| Formula | Functional | Result |
|---|---|---|
| pyrochlore-type La₂Zr₂O₇ | r2SCAN+rVV10 | adhesion energy per unit area on Al(111) calculated with r2SCAN+rVV10 0.98 J m-2; r2SCAN+rVV10 wetting ratio with Al(111) 0.445 |
| L12 ScAl₃ | r2SCAN+rVV10 | adhesion energy per unit area on Al(111) calculated with r2SCAN+rVV10 2.42 J m-2; interfacial energy γ with the aluminum (111) surface calculated using r2SCAN+rVV10 0.19 J m-2; r2SCAN+rVV10 wetting ratio with Al(111) 1.103 |